According to r2SCAN meta-GGA, Pb3S4Sn [R-3m] (biaxially strained by +2.4% in the (0001) plane, cell otherwise fixed) has an energy relative to the unstrained structure of 11.53 meV/atom and an avg. in-plane stress (+ = tension) of 2.807 GPa.
According to vdW-DF2, CsH2N [Cm] (biaxially strained by +1% in the (100) plane) has an energy relative to the unstrained structure of 0.106 meV/atom and an avg. in-plane stress (+ = tension) of 0.225 GPa.
At the r2SCAN meta-GGA level, Ga5InP3Sb3 [P3m1] (biaxially strained by -3% in the (11-20) plane, cell otherwise fixed) shows an energy relative to the unstrained structure of 23.75 meV/atom and an avg. in-plane stress (+ = tension) of -5.248 GPa.
According to OFR2, C2SiTi [P3m1] (-1% uniaxial deformation along [0001]) has an energy relative to the unstrained structure of 0.659 meV/atom and a σ (uniaxial, tension positive) of -1.565 GPa.
According to DFT (PBEsol), LaScIn2O6 [R-3] (-1.6% uniaxial strain along [11-20]) has an energy relative to the unstrained structure of 2.060 meV/atom and a σ (uniaxial, tension positive) of -2.726 GPa.
According to PET-OMat-S (machine-learned potential), CoPtW [Imm2] (-1% uniaxial deformation along [010]) has an energy relative to the unstrained structure of 0.648 meV/atom and a σ (uniaxial, tension positive) of -1.386 GPa.
At the DFT (PBEsol) level, MgAl2O4 spinel [Fd-3m] (-4.5% uniaxial strain along [111], other dimensions held) shows an energy relative to the unstrained structure of 24.80 meV/atom and a σ (uniaxial, tension positive) of -18.52 GPa.
At the PET-MAD-S 1.6 (machine-learned potential) level, GaAl3As3Sb [P3m1] (+2.4% biaxial strain in the (0001) plane) shows an energy relative to the unstrained structure of 12.01 meV/atom and an avg. in-plane stress (+ = tension) of 3.166 GPa.
At the r2SCAN+D3(BJ) level, rock-salt CdO (uniaxial [001] strain of -2.4%, laterally clamped) shows an energy relative to the unstrained structure of 5.968 meV/atom and a σ (uniaxial, tension positive) of -6.460 GPa.
According to GFN1-xTB (tight binding), AgCu2I4 [P-42m] (biaxially strained by -2.4% in the (001) plane) has an energy relative to the unstrained structure of 3.394 meV/atom and an avg. in-plane stress (+ = tension) of -0.726 GPa.
At the MS0 level, HfAuIn [F-43m] (+2% biaxial strain in the (001) plane, other dimensions held) shows an energy relative to the unstrained structure of 14.39 meV/atom and an avg. in-plane stress (+ = tension) of 5.169 GPa.
According to PET-OMAD-S (machine-learned potential), W5Mo4 [I4/mmm] (-3% biaxial strain in the (100) plane) has an energy relative to the unstrained structure of 42.13 meV/atom and an avg. in-plane stress (+ = tension) of -15.20 GPa.
At the MACE-MPA-0 (machine-learned potential) level, SrTiSb [I4/mmm] (+1% biaxial strain in the (110) plane) shows an energy relative to the unstrained structure of 1.433 meV/atom and an avg. in-plane stress (+ = tension) of 0.801 GPa.
At the MACE-MPA-0 (machine-learned potential) level, In2Ir [C2/m] (biaxially strained by +1.5% in the (001) plane) shows an energy relative to the unstrained structure of 3.022 meV/atom and an avg. in-plane stress (+ = tension) of 1.515 GPa.
At the rVV10 level, PdPtSe4 [P21/c] (biaxially strained by +4.5% in the (001) plane) shows an energy relative to the unstrained structure of 28.75 meV/atom and an avg. in-plane stress (+ = tension) of 3.743 GPa.
At the PET-OMat-S (machine-learned potential) level, AsIn4P3 [Pm-3m] (-2% uniaxial deformation along [110]) shows an energy relative to the unstrained structure of 2.012 meV/atom and a σ (uniaxial, tension positive) of -1.495 GPa.
According to MACE-MPA-0+D3(BJ) (machine-learned potential), AgCNO [Cmcm] (biaxially strained by +0.8% in the (010) plane) has an energy relative to the unstrained structure of 0.187 meV/atom and an avg. in-plane stress (+ = tension) of 0.232 GPa.
At the PET-MAD-S 1.6 (machine-learned potential) level, alpha-CuInSe2 (+1.6% uniaxial deformation along [110]) shows an energy relative to the unstrained structure of 1.044 meV/atom and a σ (uniaxial, tension positive) of 0.866 GPa.
According to DFT (PBEsol), Ga2In3P3Sb2 [R3m] (+2% uniaxial deformation along [1-100]) has an energy relative to the unstrained structure of 2.494 meV/atom and a σ (uniaxial, tension positive) of 1.502 GPa.
According to r2SCAN+D4, OZn [P63mc] (biaxially strained by +0.5% in the (11-20) plane) has an energy relative to the unstrained structure of 0.354 meV/atom and an avg. in-plane stress (+ = tension) of 0.975 GPa.
At the vdW-DF2 level, CdSe2Zn [R3m] (biaxially strained by +2% in the (0001) plane) shows an energy relative to the unstrained structure of 5.477 meV/atom and an avg. in-plane stress (+ = tension) of 1.528 GPa.
At the optB88-vdW level, tetragonal SrHfO3 [I4/mcm] (+1.5% biaxial strain in the (110) plane) shows an energy relative to the unstrained structure of 7.038 meV/atom and an avg. in-plane stress (+ = tension) of 5.334 GPa.
According to PET-OMAD-S (machine-learned potential), zinc-blende InP [F-43m] (shear strain of +2.4% between the [110] and [001] directions) has an energy relative to the unstrained structure of 2.028 meV/atom and a shear stress of 1.045 GPa.
According to MACE-MPA-0 (machine-learned potential), V3Al [P4/mmm] (-1.6% biaxial strain in the (100) plane) has an energy relative to the unstrained structure of 3.884 meV/atom and an avg. in-plane stress (+ = tension) of -2.844 GPa.